| Compound | Symmetry | Theory | Result | measured |
|---|---|---|---|---|
| CdGaAsO | R3 | r2SCAN+rVV10 | energy of formation -0.98 eV per atom | - |
| (110) B4Mn2W surface | No. 71 | DFT (r2SCAN) | surface energy 2.04 J/m² | - |
| Fe2Ga2Te5 | Cmcm | r2SCAN+rVV10 | energy of formation -0.19 eV per atom | - |
| Ba3SrTa2Mo2O12 | Pn-3m | DFT (r2SCAN) | gain of the lowest order found, collinear or not, over the try's own 10.0 meV per magnetic atom; gain of a non-collinear order with the crystal held 0.0 meV per magnetic atom; gain of a non-collinear order over the lowest collinear one 0.0 meV per magnetic atom; gain of a non-coplanar order over the lowest flat or collinear one 0.0 meV per magnetic atom; lead of the lowest order, collinear or not, over parallel spins 145 meV per magnetic atom; magnetisation with spins free to turn 0.00 T | - |
| CuAuSe | C2/c | r2SCAN+rVV10 | density 9.59 g/cm³; energy above competing phases 20 meV/atom; cohesive energy 3.66 eV/atom | - |
| TlFeO2 | P21 | r2SCAN+U | energy of formation -1.30 eV per atom | - |
| FeAl3 (iron trialuminide) | No. 123 | DFT (r2SCAN) | density 4.17 g/cm³; energy above competing phases 117 meV/atom; cohesive energy 3.97 eV/atom; states at Fermi level 0.18 per eV per atom | FeAl3 (C2/m): density 3.896 g/cm³ |
| (311) BFe2Pd6 surface | No. 225 | DFT (r2SCAN) | work function 4.61 eV | - |